Simulation summary

crystal  space group  system  theory  remark  result
gaseous ZnEt(OEt)  -  name: ethoxo(ethyl)zinc  CCSD(T)//ωB97X-D3(BJ)  not checked against measurements  vertical ionization potential 9.37 eV; adiabatic ionization energy 8.99 eV
H interstitial in amorphous In-Ga-Zn-O (In:Ga:Zn = 1:4:1)  -  -1 charge, hydroxyl H on an O linked to Ga at 1.92, 2.04 Å and In at 2.55 Å, next O at 1.68 Å from H  r2SCAN  a learned potential made the glass; this method's wavenumbers just missed their lab check  harmonic O–H stretch wavenumber 3161 cm-1; length of the O–H bond 0.991 angstrom; Bader charge on H 0.62 e
cubic molybdenum (Mo)  Im$\bar{3}$m, No. 229  free-standing wire, 0.62 nm across and running along [100],, 6 atoms per unit cell, T = 300 K, transport along the wire axis  r2SCAN  not checked against measurements; very sensitive to the Fermi level  ballistic Landauer conductance 3.48 G₀; ballistic conductance normalised to cross-sectional area 0.903 ×10¹⁵ S/m²; bulk-normalized ballistic conductance per area 0.734; relative conductivity σ/σ$_{bulk}$ (constant-τ approximation, same τ for both) 0.443
abstraction ZrCl$_4$(g) + SiCl$_3$(g) → ZrCl$_3$(g) + SiCl$_4$(g)  -  -  ωB97X-D3(BJ)  -  d(Zr-Cl) for the reacting bond of reactant 1 2.31 angstrom; Mayer bond order in reactant 1 of the Zr–Cl bond involved in the reaction 1.12; q$_{Hirshfeld}$(Zr) in the first reactant 0.63 e
zinc-blende InP  F-43m  interstitial H, charge +1  r2SCAN  rough, as an atom is too loosely held to be harmonic  on-site force constant of H along the softest direction 0.5 eV/Å²; H self-force constant in the principal direction of intermediate stiffness 0.5 eV/Å²; on-site force constant of H along the stiffest direction 20.2 eV/Å²
(Y, V)-codoped t-ZrO$_2$ (P42/nmc) with dopants on 3.12% and 3.12% of cation sites, respectively  -  fully relaxed, single Zr$_{30}$YVO$_{64}$ SQS  r2SCAN+rVV10  not checked against measurements  shortest axis of the pseudocubic unit cell 5.087 angstrom; intermediate pseudocubic lattice constant 5.093 angstrom; longest cell edge in the pseudocubic setting 5.198 angstrom
a-InGaZnO (In:Ga:Zn = 1:1:2)  -  O atom (bonded to 1 In and 2 Zn; 3.74 Å from the defect) at an O vacancy holding one H (charge -1; as H on metal; the missing O was bonded to 1 Ga and 2 Zn; nearest metals Ga at 1.8 Å, Zn at 2.0 Å, Zn at 2.6 Å, Zn at 3.2 Å and Zn at 3.7 Å)  HSE06 on r2SCAN geometries  such values missed their lab check; a learned potential made the glass; it may ionize in a larger cell; metals trap two of the electrons, and in HSE06 such forms are almost never as stable as charge +1; includes a lasting rearrangement of the glass  C_Q(¹⁷O) 3.10 MHz
amorphous In-Zn oxide (In:Zn = 1:5)  -  Zn atom (bonded to 4 O; 2.84 Å from the defect) at interstitial H (charge -1; as H on metal; nearest metals Zn at 1.6 Å, Zn at 1.7 Å, Zn at 2.7 Å, Zn at 2.8 Å and In at 2.8 Å)  HSE06 on r2SCAN geometries  such values missed their lab check; a learned potential made the glass; usually not the lowest form at this charge  nuclear quadrupole coupling constant C_Q of ⁶⁷Zn -11.5 MHz
the reactant complex of the gas-phase reaction MoO2Br2 + Si(OH)(OSiH3)3 → MoO2(OH)Br + SiBr(OSiH3)3  -  singlet; second reactant: a molecular model of a lone silanol; surface modeled: silica  ωB97X-D3(BJ)  -  Mo-Br bond length (bond that breaks during the reaction) 2.44 angstrom; MBO of the Mo–Br bond that breaks in the reaction 0.93; Si-O bond length (bond that breaks during the reaction) 1.67 angstrom; MBO of the Si–O bond that breaks in the reaction 1.03; Mo–O separation for the bond created by the reaction 2.37 angstrom; molybdenum-oxygen bond order from Mayer analysis for the bond that the reaction forms 0.21
4H-SiC  P63mc  interstitial Ni, 4H polytype, charge +2, spin 1, about C3v symmetry, nucleus: Si with 4 C at 1.79 to 1.98 Å and 1 Ni at 2.15 Å, 2.15 Å from the atom with the most spin, mean of 3 alike  r2SCAN on HSE06 geometries  the isotropic part lacks core polarization  isotropic hyperfine constant a(²⁹Si) -1.07 MHz; ²⁹Si anisotropic hyperfine parameter b (with A∥ = a + 2b) 0.91 MHz
amorphous In-Ga-Zn oxide (In:Ga:Zn = 5:1:3)  -  O atom (neighbours In at 2.04 Å (which has 5 O), In at 2.04 Å (5 O), In at 2.13 Å (6 O); 2.35 Å from the defect) at an O vacancy (charge +2; the missing O was bonded to 3 In and 1 Zn; nearest metals In at 2.3 Å, In at 2.7 Å, Zn at 2.7 Å, In at 2.8 Å and In at 3.4 Å), 1 eV broadening, energy scale calibrated to ZnO's measured peak  LAK with a full core hole on r2SCAN geometries  not checked against measurements; a learned potential made the glass; includes a lasting rearrangement of the glass  X-ray absorption cross-section σ at O K-edge peak 1 of 3 0.89 Mb; absolute height of the 2nd of 3 peaks in the oxygen K-edge absorption spectrum 0.67 Mb; σ$_{abs}$ at the 3rd of 3 O K-edge peaks 0.41 Mb
gaseous CH2CHCHCCH2  -  10 Pa in N$_2$ diluent (100 Pa)  unimolecular rate theory on PBE0-D3(BJ)  the same calculation in ωB97M-V missed its lab check on main-group rates; faster routes may be missing  upper-limit log10 k$_{tot}$ (k$_{tot}$ in s⁻¹), single-step unimolecular dissociation, all channels, 100 °C -30.7; upper-limit log10 k$_{tot}$ (k$_{tot}$ in s⁻¹), single-step unimolecular dissociation, all channels, 200 °C -20.5; upper-limit log10 k$_{tot}$ (k$_{tot}$ in s⁻¹), single-step unimolecular dissociation, all channels, 300 °C -13.9; upper-limit log10 k$_{tot}$ (k$_{tot}$ in s⁻¹), single-step unimolecular dissociation, all channels, 400 °C -9.2; T(k$_{tot}$,upper = 0.01 s⁻¹) for one-step unimolecular decomposition 645 °C
cubic silicon (Si)  Fd$\bar{3}$m, No. 227  90° Shockley partial dislocation with an Fe interstitial, Burgers vector 1/6⟨112⟩, line along ⟨110⟩, glide plane (111), core structure: glide set, with the single-period reconstruction, one defect per 15.4 Å of line  HSE06 on r2SCAN geometries  the same calculation in r2SCAN missed its lab check; for the charge and state that HSE06 prefers; the clean core has a lower form, which was corrected for  segregation energy to the dislocation with E$_F$ at VBM + 0.1 eV, sign chosen so that positive means attraction 0.26 eV; segregation energy to the dislocation with E$_F$ at VBM + 0.98 eV, sign chosen so that positive means attraction 0.22 eV
α-AlF3(01-12) at its fivefold site  -  ligand transfer F* + GeCl4 → Cl* + GeFCl3, which hands Cl to a top Al atom (originally bonded to 5 F), 1.92 nm² cell  HSE06-D3(BJ)//r2SCAN+rVV10  not checked against measurements; the ligand ends on another atom  energy of reaction between the separated reactants and the separated products 0.42 eV; E$_{des}$ of the gaseous product 0.70 eV
isolated Ru⁰–Lu⁰ atom pair  -  state: lowest found, energy reference: free atoms  scalar-relativistic MP2  not checked against measurements; far from CCSD(T), as second order isn't enough  V(r = 1.4 Å) 20.55 eV
a-InGaZnO (In:Ga:Zn = 1:1:4)  -  O atom (bonded to 1 In, 1 Ga and 2 Zn; to 2 In and 2 Zn without the defect; 2.63 Å from the defect) at interstitial H (charge -1; as a hydroxyl; nearest metals Ga at 2.5 Å, In at 2.5 Å, In at 2.6 Å, In at 2.7 Å and Zn at 2.8 Å)  LAK on r2SCAN geometries  such values missed their lab check; a learned potential made the glass; it may ionize in a larger cell; metals trap two of the electrons, and in HSE06 such forms are almost never as stable as charge +1; includes a lasting rearrangement of the glass  C_Q(¹⁷O) -1.70 MHz
a parallel bilayer of BN midway between Ab Bc and Ab Ca stacking  -  at -1% biaxial strain, sites lettered from the bottom, anions in capitals  optB86b-vdW  not checked against measurements; sensitive to the choice of valence shells  energy relative to Ab Bc stacking 4.22 meV per unit cell; vertical separation between the closest atomic planes of neighboring layers 3.303 angstrom
gas-phase dissociative electron attachment e⁻ + CH2(SiMe3)2 → (CH3)2SiCH2Si(CH3)3⁻ + CH3  -  parent molecule: bis(trimethylsilyl)methane  B2GP-PLYP-D3(BJ)//ωB97X-D3(BJ)  not checked against measurements  thermodynamic threshold (T = 0 K) 2.89 eV
reaction [Ga(C$_2$H$_4$NO$_2$)(H$_2$O)$_4$]²⁺ ⇌ [Ga(C$_2$H$_4$NO$_2$)(OH)(H$_2$O)$_3$]⁺ + H⁺ in aqueous solution  -  ligand, in any protonation state: glycinate  PBE0-D3(BJ)/SMD//B3LYP-D4 with no outer waters and a literature proton hydration energy  the same calculation in ωB97M-V/SMD missed its lab check; the method's mean absolute error on like measurements is 4.1 log units  acid dissociation constant (pKa) at 25 °C -0.3
Si2N2O  Cmc21  vacancy of O next to a vacancy of O, charge -2  r2SCAN  such values missed their lab check  initial-state N 1s core-level binding-energy shift relative to the perfect crystal (single atom 3.5 Å from the defect center, lower value of the 2 inequivalent sites at that distance) -1.58 eV; initial-state ΔE$_B$(N 1s) w.r.t. perfect crystal (one atom at r = 3.5 Å from defect center, higher-valued of 2 site types at this r) -1.42 eV; initial-state N 1s core-level binding-energy shift relative to the perfect crystal (single atom 3.7 Å from the defect center, lower value of the 2 inequivalent sites at that distance) -1.62 eV; initial-state ΔE$_B$(N 1s) w.r.t. perfect crystal (one atom at r = 3.7 Å from defect center, higher-valued of 2 site types at this r) -1.46 eV; initial-state O 1s BE shift vs. pristine bulk (one atom, 3.9 Å from defect center) -1.20 eV
monoclinic (P21/c) Hf0.5Zr0.5O2 with Te on 12.5% of the cation sites  -  stress-free, one quasi-random Hf14Zr14Te4O64 cell  r2SCAN  not checked against measurements  computed electronic band gap (counting any defect levels) 3.26 eV
V_O in a-In-Zn-O (In:Zn = 2:1)  -  168-atom model no. 8, E$_F$ = E$_{CBM}$, chemical potential from ½O$_2$  HSE06  a learned potential made the glass; not checked against measurements; the highest saddle's energy is only estimated; corrected for the glass's own relaxation  ΔE$_f$(min) + ΔE$_m$(long-range) for charge state +2 2.56 eV
a regular Al-O bond near the interface of amorphous Al2O3 on amorphous SiO2  -  0.6 Å into the amorphous Al2O3 from interface 1, total charge 0, reaction: Al-O + H2O → Al-OH + H-O  HISS  one path at one site in one model; the bonds that change differ from those named; an end point may not be fully relaxed; more than one step, with one saddle converged; not checked against measurements  energy at the top of the minimum-energy path relative to the unreacted neutral site and isolated H$_2$O 0.12 eV
a-InGaZnO (In:Ga:Zn = 3:2:1)  -  24 Ga atoms, defect-free quenched configuration #1  r2SCAN  not checked against measurements; a learned potential made the glass  standard deviation of per-atom Ga 1s binding-energy shifts in the initial-state approximation 0.17 eV; lowest Ga 1s binding energy relative to the mean over Ga atoms (initial state) -0.23 eV; initial-state E$_B$,max − ⟨E$_B$⟩ for the Ga 1s level of these atoms 0.51 eV
an antiparallel bilayer of ZrSe2 in AbC CbA stacking  -  under a vertical pressure of 1 GPa, sites lettered from the bottom, anions in capitals  LDA  not checked against measurements; rough, as the gap is nearly or fully closed  energy (enthalpy) with respect to AbC AcB stacking 93.61 meV per unit cell; vertical separation between the closest atomic planes of neighboring layers 3.287 angstrom
wurtzite GaN with Ti on 12.5% of the cation sites and compensating vacancies on 4.17% of the cation sites  -  stress-free, one quasi-random Ga40Ti6N48 cell  r2SCAN+rVV10  -  mass density ρ 5.676 g/cc; effective polar phonon wavenumber perpendicular to c 549 cm-1; effective frequency of polar phonons polarised along c 519 cm-1
isolated B⁰–Pd⁰ atom pair  -  lowest-energy state found, zero impact parameter, as a function of c.m. collision energy  scalar-relativistic ωB97M-V  not checked against measurements  distance of closest approach at 1000 eV 0.3849 angstrom; distance of closest approach at 3000 eV 0.245 angstrom
TiI$_2$(ads) → TiI(ads) + I(ads) on TiN(100) with mixed N/Ti termination  -  -  optB88-vdW//rev-vdW-DF2  the same calculation in rev-vdW-DF2 missed its lab check; the saddle has no imaginary mode on a rigid slab  barrier height from the adsorbed reactant to the transition state 1.28 eV
process CBrI$_2$(g) + e⁻ → CBrI(g) + I⁺(g) + 2e⁻  -  -  PBE0-D3(BJ)//ωB97X-D3(BJ)  not checked against measurements  thermodynamic threshold (T = 0 K) 12.39 eV
gas-phase reaction NH3 + SiH(NH2)3 → H2 + Si(NH2)4  -  second reactant: a molecular model of a hydride on nitride; surface modeled: silicon nitride  ωB97X-D3(BJ)  -  H-H distance (new bond in the first product) 0.76 Å; H-H Mayer bond order (new bond in the first product) 1.00; Si-N bond length in the second product (bond formed by the reaction) 1.72 angstrom; BO_Mayer(Si–N) of the new bond in product 2 1.18; q$_{Hirshfeld}$(Si) in product 2 0.46 e
single Ru adatom on freestanding 1H-MoS$_2$ monolayer with a vertical O_S + O_S substitutional pair  -  transition state for permeation through the layer  r2SCAN+rVV10  -  magnitude of z relative to the sheet midplane 0.25 angstrom; Bader charge on the Ru atom 0.28 e; Hirshfeld magnetic moment of Ru 0.00 Bohr magnetons; net spin moment 0 Bohr magnetons; nearest-neighbour Ru–S distance 2.23 angstrom; nearest-neighbour Ru–Mo distance 2.34 angstrom
bare tetragonal W2N(001), of the β-Mo2N type  -  -  RPBE  the surface is metastable, as it has a lower form  work function Φ 3.70 eV